Computed values

Task: estimate the HSE06 result for a V_Sn⁰ center in cesium tin antimonide Cs₂SnSb₂ [C2/c] (30-atom cell, from the pure elements).
Answer: E_f 2.43 eV

Task: estimate the r²SCAN+D3(BJ) result for a Nb_Rh⁰ center in Nb₆RhAu intermetallic [Pm-3] (32-atom cell, from the pure elements).
Answer: E_f 0.96 eV

Q: What does PBEsol+DMFT give for a Fe_Co center (8-fold site) in MnCo₄Ga₃ intermetallic [R-3m] (1 in 16)?
A: The largest paramagnetic-state d-shell local moment at long times is 3.324 μB and the max. d-shell μ_inst is 3.525 μB.

Task: estimate the r2SCAN result for a Cu_Au center in A15 Ta₃Au [Pm-3n] (1 in 8).
Answer: average DOS within approximately ±0.4 eV of the Fermi level 1.022 states/eV per atom